## rs-SrO (16-f.u. supercell, 8 Sr replaced with Ba), one quasi-random cell, stress-free, space group P1, pseudocubic axes a ≤ b ≤ c
LDA results
remark: not checked against measurements; includes local shifts around the defects
mean polar displacement Δ_Sr along a: 0.005 Å
average polar shift of Sr in the b direction: 0.003 Å
average polar shift of Sr in the c direction: 0.007 Å